Simulation summary

Formula	Space group	Functional	Elastic constant C44 [GPa]	Elastic constant C55 [GPa]	Elastic constant C66 [GPa]
Ag1 In2 Mg4	Cmmm	DFT-r2SCAN	26.2	24.3	32.9